DFT results

Crystal; System; Theory; Remark; Result
a-In–Ga–Zn–O with cation ratio In:Ga:Zn = 4:1:1; "In atom (bonded to 6 O; to 5 O without the defect; 2.76 Å from the defect) at interstitial H (charge -1; as a hydroxyl; nearest metals Ga at 2.4 Å, In at 2.6 Å, In at 2.7 Å, In at 2.8 Å and In at 3.2 Å)"; r²SCAN; "such values missed their lab check, which had only other elements; a learned potential made the glass; metals trap two of the electrons, and in HSE06 such forms are almost never as stable as charge +1; includes a lasting rearrangement of the glass"; "quadrupole coupling C_Q of ¹¹⁵In -290 MHz; field-gradient asymmetry η 0.66"
amorphous In-Ga-Zn oxide (In:Ga:Zn = 5:1:3); "In atom (bonded to 5 O and 1 H; to 6 O without the defect; 2.05 Å from the defect) at an O vacancy holding one H (charge +1; as H on metal; the missing O was bonded to 3 In and 1 Zn; nearest metals In at 2.0 Å, In at 2.4 Å, In at 2.5 Å, Zn at 2.9 Å and In at 3.4 Å)"; LAK on r²SCAN geometries; "such values missed their lab check, which had only other elements; a learned potential made the glass; the structure isn't a minimum in HSE06"; quadrupole coupling C_Q of ¹¹⁵In 156 MHz
low-density a-InGaZnO4 (ρ = 5.24 g/cm³); "In atom (bonded to 5 O; 3.73 Å from the defect) at interstitial H (charge -1; as H on metal; nearest metals Zn at 1.7 Å, Zn at 1.8 Å, Zn at 3.5 Å, Ga at 3.6 Å and In at 3.7 Å)"; LAK on r²SCAN geometries; "such values missed their lab check, which had only other elements; a learned potential made the glass; usually not the lowest form at this charge; includes a lasting rearrangement of the glass"; quadrupole coupling C_Q of ¹¹⁵In 215 MHz
amorphous In-Ga-Zn oxide (In:Ga:Zn = 1:1:2); In atom (bonded to 5 O at 2.08 to 2.27 Å), defect-free, quenched sample 3; HSE06 on r²SCAN geometries; "such values missed their lab check, which had only other elements; a learned potential made the glass"; quadrupole coupling C_Q of ¹¹⁵In -112 MHz
amorphous oxide of In and Ga in the atomic ratio 1:1; "In atom (bonded to 4 O; to 5 O without the defect; 3.87 Å from the defect) at an O vacancy (charge 0; the missing O was bonded to 1 In and 2 Ga; nearest metals Ga at 1.5 Å, Ga at 1.6 Å, In at 2.3 Å, In at 3.5 Å and Ga at 3.6 Å)"; r²SCAN; "such values missed their lab check, which had only other elements; a learned potential made the glass; includes a lasting rearrangement of the glass"; "quadrupole coupling C_Q of ¹¹⁵In -308 MHz; field-gradient asymmetry η 0.60"
amorphous In-Ga-Zn oxide (In:Ga:Zn = 4:2:3); "In atom (bonded to 5 O; 3.12 Å from the defect) at interstitial H (charge -1; as H on metal; nearest metals Zn at 1.7 Å, In at 2.0 Å, Ga at 2.5 Å, Zn at 3.0 Å and In at 3.1 Å)"; r²SCAN; "such values missed their lab check, which had only other elements; a learned potential made the glass; usually not the lowest form at this charge; includes a lasting rearrangement of the glass"; "quadrupole coupling C_Q of ¹¹⁵In 172 MHz; field-gradient asymmetry η 0.33"
a-In–Ga–Zn–O with cation ratio In:Ga:Zn = 2:1:3; "In atom (neighbours O at 1.99, 2.03, 2.10 and 2.13 Å; nearest metal Zn at 3.16 Å; 2.36 Å from the defect) at an O vacancy (charge +2; the missing O was bonded to 1 In, 1 Ga and 2 Zn; nearest metals Zn at 2.1 Å, Zn at 2.2 Å, In at 2.4 Å, Ga at 2.5 Å and In at 3.0 Å)"; HSE06 on r²SCAN geometries; "such values missed their lab check, which had only other elements; a learned potential made the glass"; "quadrupole coupling C_Q of ¹¹⁵In -404 MHz; field-gradient asymmetry η 0.56"
amorphous In-Ga-Zn oxide (In:Ga:Zn = 10:1:1); "In atom (bonded to 6 O; 3.74 Å from the defect) at interstitial H (charge -1; as a hydroxyl; nearest metals Zn at 2.3 Å, Ga at 2.4 Å, In at 2.6 Å, In at 2.6 Å and In at 2.9 Å)"; r²SCAN; "such values missed their lab check, which had only other elements; a learned potential made the glass; it may ionize in a larger cell; metals trap two of the electrons, and in HSE06 such forms are almost never as stable as charge +1; includes a lasting rearrangement of the glass; the sign means little, as η is near 1"; "quadrupole coupling C_Q of ¹¹⁵In 121 MHz; field-gradient asymmetry η 0.97"
a-In–Ga–Zn–O with cation ratio In:Ga:Zn = 3:1:1; "In atom (bonded to 6 O; 3.36 Å from the defect) at interstitial H (charge -1; as H on metal; nearest metals In at 1.8 Å, In at 2.2 Å, Ga at 2.6 Å, In at 2.8 Å and In at 3.4 Å)"; LAK on r²SCAN geometries; "such values missed their lab check, which had only other elements; a learned potential made the glass; usually not the lowest form at this charge; includes a lasting rearrangement of the glass"; quadrupole coupling C_Q of ¹¹⁵In 174 MHz
a-In–Ga–Zn–O with cation ratio In:Ga:Zn = 3:1:2; In atom (bonded to 6 O at 2.09 to 2.55 Å), no defects, quench #4; HSE06 on r²SCAN geometries; "such values missed their lab check, which had only other elements; a learned potential made the glass"; quadrupole coupling C_Q of ¹¹⁵In 213 MHz
a-In–Ga–Zn–O with cation ratio In:Ga:Zn = 2:1:1; "In atom (bonded to 5 O; 3.72 Å from the defect) at an O vacancy holding one H (charge +1; as H on metal; the missing O was bonded to 3 In and 1 Ga; nearest metals In at 2.0 Å, Ga at 2.0 Å, In at 2.7 Å, In at 3.3 Å and Ga at 3.6 Å)"; r²SCAN; "such values missed their lab check, which had only other elements; a learned potential made the glass"; "quadrupole coupling C_Q of ¹¹⁵In 173 MHz; field-gradient asymmetry η 0.63"
In2O3 in the amorphous phase; "In atom (bonded to 6 O; 3.90 Å from the defect) at interstitial H (charge -1; as H on metal; nearest metals In at 1.9 Å, In at 1.9 Å, In at 2.6 Å, In at 2.6 Å and In at 3.8 Å)"; LAK on r²SCAN geometries; "such values missed their lab check, which had only other elements; a learned potential made the glass; usually not the lowest form at this charge"; quadrupole coupling C_Q of ¹¹⁵In 192 MHz
amorphous In-Ga-Zn oxide (In:Ga:Zn = 1:3:2); "In atom (neighbours O at 2.09, 2.17, 2.21 and 2.30 Å; H at 1.80 Å; nearest metal Zn at 3.01 Å; 1.8 Å from the defect) at interstitial H (charge -1; as H on metal; nearest metals In at 1.8 Å, Zn at 2.2 Å, Zn at 2.9 Å, Zn at 2.9 Å and Ga at 3.1 Å)"; r²SCAN; "such values missed their lab check, which had only other elements; a learned potential made the glass; usually not the lowest form at this charge; includes a lasting rearrangement of the glass"; "quadrupole coupling C_Q of ¹¹⁵In -318 MHz; field-gradient asymmetry η 0.87"
amorphous In-Ga-Zn oxide (In:Ga:Zn = 3:2:1); "In atom (neighbours O at 2.07, 2.10, 2.11, 2.13 and 2.34 Å; nearest metal Zn at 2.94 Å; 2.56 Å from the defect) at interstitial H (charge +1; as a hydroxyl; nearest metals In at 2.6 Å, Ga at 2.6 Å, In at 2.8 Å, In at 3.1 Å and In at 3.1 Å)"; r²SCAN; "such values missed their lab check, which had only other elements; a learned potential made the glass; includes a lasting rearrangement of the glass"; "quadrupole coupling C_Q of ¹¹⁵In 108 MHz; field-gradient asymmetry η 0.66"
amorphous oxide of In and Ga in the atomic ratio 3:1; In atom (bonded to 6 O at 2.09 to 2.40 Å), no defects, quench #1; LAK on r²SCAN geometries; "such values missed their lab check, which had only other elements; a learned potential made the glass"; quadrupole coupling C_Q of ¹¹⁵In 152 MHz
amorphous oxide of In and Zn in the atomic ratio 1:1; "In atom (bonded to 5 O; 2.51 Å from the defect) at interstitial H (charge +1; as a hydroxyl; nearest metals In at 2.5 Å, In at 2.6 Å, In at 2.9 Å, In at 3.2 Å and Zn at 3.2 Å)"; HSE06 on r²SCAN geometries; "such values missed their lab check, which had only other elements; a learned potential made the glass; includes a lasting rearrangement of the glass"; quadrupole coupling C_Q of ¹¹⁵In 247 MHz
amorphous In-Zn oxide (In:Zn = 1:3); "In atom (bonded to 5 O; 3.95 Å from the defect) at interstitial H (charge -1; as H on metal; nearest metals Zn at 1.7 Å, Zn at 1.8 Å, In at 2.7 Å, Zn at 2.7 Å and Zn at 2.9 Å)"; HSE06 on r²SCAN geometries; "such values missed their lab check, which had only other elements; a learned potential made the glass; usually not the lowest form at this charge"; quadrupole coupling C_Q of ¹¹⁵In -186 MHz
a-In–Ga–Zn–O with cation ratio In:Ga:Zn = 5:1:6; In atom (bonded to 6 O at 2.09 to 2.32 Å), no defects, quench #1; r²SCAN; "such values missed their lab check, which had only other elements; a learned potential made the glass"; "quadrupole coupling C_Q of ¹¹⁵In 185 MHz; field-gradient asymmetry η 0.36"